First-principles data

When InGaAs2 [R-3m] (on the lattice of InGaP2) is calculated with DFT (PBE), the avg. NN distance rNN is 2.638 Å and the average distance from the As site to its 6 nearest neighbors is 2.678 Å.
We ran DFT (PBEsol) on Mo3Fe3Sn2 [Amm2] (+2.4% uniaxial strain along [001], other dimensions held) and found that its avg. NN distance rNN is 2.597 Å, its smallest first-neighbour distance of tin is 2.756 Å and its maximum distance from Sn to its first-shell neighbors is 3.001 Å.
We ran DFT (PBE) on WSi2 [P6422] (on the lattice of TaSi2) and found that its avg. NN distance rNN is 2.593 Å and its average distance from the W site to its 10 nearest neighbors is 2.708 Å.
We ran DFT (PBE) on Sr2TiTaO6 [P4/mmm] (+2.25% shear strain between [110] and [001]) and found that its avg. NN distance rNN is 2.145 Å, its smallest first-neighbour distance of tantalum is 2.002 Å and its maximum distance from Ta to its first-shell neighbors is 2.005 Å.
We ran r2SCAN meta-GGA on Mg3Cd3SeTe5 [P3m1] (+3.6% biaxial strain in the (10-10) plane, other dimensions held) and found that its avg. NN distance rNN is 2.811 Å, its smallest first-neighbour distance of cadmium is 2.775 Å and its maximum distance from Cd to its first-shell neighbors is 2.919 Å.
We ran DFT (PBEsol) on LiAsF₆ [R3̄, no. 148] (shear strain of +3.38% between the [112̄0] and [11̄00] directions) and found that its avg. NN distance rNN is 1.801 Å, its smallest first-neighbour distance of fluorine is 1.769 Å and its maximum distance from F to its first-shell neighbors is 1.771 Å.
We ran DFT (PBEsol) on LiAuIn₂Se₄ [I4̄, no. 82] (lattice fixed to that of LiAgIn₂Se₄) and found that its avg. NN distance rNN is 2.558 Å and its average distance from the Au site to its 4 nearest neighbors is 2.586 Å.
We ran DFT (PBE) on Ga₅AlN₅P [P3m1, no. 156] (ε_biax = +4.5% in the (0001) plane, all other strains zero) and found that its avg. NN distance rNN is 2.033 Å, its smallest first-neighbour distance of nitrogen is 1.994 Å and its maximum distance from N to its first-shell neighbors is 2.080 Å.
We ran DFT (PBEsol) on a sheet of GeInSbTe4 (on the lattice of GeBiSbTe4) and found that its avg. NN distance rNN is 2.922 Å, its vertical height h between the lowest and highest atoms is 10.57 Å and its average distance from the In site to its 6 nearest neighbors is 2.994 Å.
When TaNbO5 [P2/m] (+1.12% shear strain between [010] and [100]) is calculated with DFT (PBEsol), the avg. NN distance rNN is 1.926 Å, the smallest first-neighbour distance of niobium is 1.898 Å and the maximum distance from Nb to its first-shell neighbors is 2.210 Å.
We ran DFT-LDA on PtHgPb [Imma, no. 74] (lattice fixed to that of PtAlPb) and found that its avg. NN distance rNN is 2.693 Å and its average distance from the Hg site to its 12 nearest neighbors is 2.984 Å.
When KFeSe₂ [C2/c, no. 15] (ε_biax = +2% in the (001) plane, all other strains zero) is calculated with r2SCAN meta-GGA, the avg. NN distance rNN is 2.630 Å, the smallest first-neighbour distance of selenium is 2.363 Å and the maximum distance from Se to its first-shell neighbors is 2.371 Å.